DFT results

Sc-doped polar orthorhombic HfO$_{2}$ (Pca2₁) with Sc on 6.25% of cation sites and charge-compensating vacancies on 1.56% of O sites, (111) film, +1% biaxial strain, one Hf$_{30}$Sc$_{2}$O$_{63}$ SQS, lowest-barrier unconstrained switching path found, 32 f.u.; LDA (remark: not checked against measurements); transition-state energy for polarization switching, relative to the initial polar state 37.5 meV per formula unit
carbon (#227), tungsten replacing carbon at the Shockley partial of 30° character, Burgers vector 1/6⟨112⟩, line along ⟨110⟩, glide plane (111), core structure: glide set, with its core atoms paired along the line, one defect per 10.1 Å of line; r2SCAN (remark: not checked against measurements); Fermi level above the bulk VBM at which the defect at the core changes between charge states +2 and +1 0.29 eV; Fermi level above the bulk VBM at which the defect at the core changes between charge states +1 and 0 1.13 eV; Fermi level above the bulk VBM at which the defect at the core changes between charge states 0 and -2 1.60 eV; (+1/0) transition level above the bulk valence band maximum for the defect in bulk material 0.77 eV; (0/-1) transition level above the bulk valence band maximum for the defect in bulk material 3.72 eV